Crystal & Symmetry & Method & Energy of formation [eV per atom] \\
\hline
CuV$_{2}$F$_{12}$ & P-1, triclinic & r2SCAN+U+rVV10 & -2.61 \\
Mg3Rh3Ga2B & P-62m & r²SCAN & -0.51 \\
Ca$_{4}$AuIn & C2/c, monoclinic & r²SCAN & -0.50 \\
NaAcCoO$_{4}$ & P2$_{1}$/m, monoclinic & r2SCAN+U & -2.07 \\
Ba$_{4}$Ca$_{5}$ & I4/mmm, tetragonal & r²SCAN & 0.04 \\
BaPd$_{4}$In$_{6}$ & I-42m, tetragonal & r²SCAN & -0.57 \\
YbAg$_{2}$Sn & Fm-3m, cubic & r²SCAN & -0.37 \\
CaLa$_{3}$Mn$_{4}$O$_{10}$ & Pc, monoclinic & r2SCAN+U & -2.87 \\
Tl2CdSnO6 & R3 & r²SCAN & -1.19 \\
LaAg$_{3}$Ti$_{4}$O$_{12}$ & Im-3, cubic & r²SCAN & -2.52 \\
Cs5LiSb2 & P63/mmc & r2SCAN+rVV10 & -0.58 \\
C$_{20}$H$_{24}$CuN$_{2}$O$_{4}$ & P-1, triclinic & r2SCAN+rVV10 & -0.24 \\
KPuV$_{2}$O$_{8}$ & C2/m, monoclinic & r2SCAN+U & -2.55 \\
FeCoIr$_{4}$ & Cmc2$_{1}$, orthorhombic & r²SCAN & -0.01 \\
Pu$_{2}$TcPt$_{3}$Si$_{4}$ & P-4m2, tetragonal & r²SCAN & -0.99 \\
Hf$_{4}$C$_{2}$Bi & R-3m, rhombohedral & r²SCAN & -0.68 \\
C$_{14}$H$_{14}$N$_{6}$O & Cc, monoclinic & r2SCAN+rVV10 & 0.09 \\
TlGdP$_{4}$O$_{12}$ & C2/c, monoclinic & r²SCAN & -2.52 \\
Mg7Ga2Al2 & C2/m & r²SCAN & -0.02 \\
Zr$_{5}$SbP$_{2}$ & I4/mcm, tetragonal & r²SCAN & -1.19 \\
TiVC & Pnma & r²SCAN & -0.63 \\
Hf4Ru5In & P4/mmm & r²SCAN & -0.74 \\
LaAg$_{2}$CuF$_{8}$ & P-1, triclinic & r²SCAN & -2.42 \\
La4BiNS2 & Cmcm & r2SCAN+rVV10 & -1.91 \\